monoclinic HfO2 (P21/c), As on O's site, on the O site with 3 Hf neighbours at a mean 2.08 Å, net spin 1 μB at charge 0 and 0 μB at charge -1
functional: HSE06
remark: one charge is never the lowest (negative U); the host also self-traps holes; from an extrapolated curve; such barriers missed their lab check, and real ones can be far lower
classical hole-capture energy barrier from the crossing of the configuration-coordinate curves, initial charge -1: 2.08 eV